Calculated properties

SiH$_{2}$Br$_{2}$ adsorbed on the clean Cu(111) surface, coverage 1.14 per nm², intact
functional: rev-vdW-DF2
remark: at best metastable, as a reacted form is lower in r2SCAN+rVV10
length of the shortest adsorbate-to-surface Si-Cu bond: 2.33 Å